Task: estimate the B3LYP result for Ga2Al3BSb5As (Cm).
Answer: calculated band gap 1.2 eV

Q: What does GGA-PBEsol give for Ge_C in AgNCO (R-3) (with 8.33% germanium) (remark: doubtful: the cell isn't fully relaxed)?
A: The calculated widest gap near the Fermi level is 1.926 eV and the calculated gap between filled and empty levels is 1.926 eV.

Task: estimate the GGA-PBEsol result for the Zr6In2N (111) surface (Fm-3m) (slab thickness = 10.3 Å).
Answer: density of states within about 0.2 eV of the Fermi level 1.402 states/eV per atom

Task: estimate the HSE result for Ti3Ni2Al (P4/mmm).
Answer: density of states within about 0.4 eV of the Fermi level 0.703 states/eV per atom

Q: What does HSE give for the NiCu4Al2 (11-20) surface (R3m) (slab thickness = 4.0 Å) (remark: doubtful: it includes the strain energy of another functional's geometry)?
A: The surface energy is 1.5 J/m2.

Task: estimate the rMS-RPBEl result for CuAg2InTiSe4 (P-42m).
Answer: mean electron effective mass 0.77 m_e

Task: estimate the HISS result for the Rb2ReBr6 (110) surface (Fm-3m) (slab thickness = 11.1 Å) (remark: not the ground state).
Answer: net magnetic moment 0.3 μB/atom

Task: estimate the r²SCAN+SOC result for the Sr4Cu2Al3 (110) surface (C2/m) (slab thickness = 7.8 Å).
Answer: density of states within about 0.2 eV of the Fermi level 0.766 states/eV per atom

Experiment gives Sr5Ta4O15 (P-3m1) a band gap of 4.75 eV (hexagonal, powder).
Q: What does r²SCAN0 give for Sr5Ta4O15 (P-3m1)?
A: The calculated band gap is 5.5 eV.

Task: estimate the PET-MAD-S 1.6 (machine-learned potential) result for Sn substituting for Si (site 2 of 2) in AuSiAs (P1) (1 in 12).
Answer: substitution energy 0.3 eV

Task: estimate the r²SCAN result for Br_I in potassium dichloroiodate (R-3m) (1 out of 7).
Answer: substitution energy 0.3 eV

Task: estimate the PBEsol+SOC result for Tl substituting for Cd in UCdO4 (R-3m) (1 in 4) (remark: doubtful: the moment doesn't fit the electron count, so bands are partly filled on this k-mesh).
Answer: net spin moment of the cell 0.856 μB, largest spin moment on one atom 0.280 μB and largest orbital moment on one atom, in size 0.010 μB

Q: What does GGA-PBEsol give for Sr2Al3Sn (R-3m)?
A: The density of states within about 0.4 eV of the Fermi level is 0.423 states/eV per atom.

Task: estimate the PET-OMat-S (machine-learned potential) result for Sr2Au4ZnAl3 (P-4m2).
Answer: elastic constant C44 22.13 GPa and Poisson's ratio (Hill average) 0.390

Q: What does HISS give for the ScSe2 (001) surface (C2/m) (slab thickness = 10.4 Å)?
A: The ionization energy is 6.1 eV.

Q: What does WC give for Cs2ZnSnSe4 (I-42m)?
A: The calculated band gap is 1.7 eV.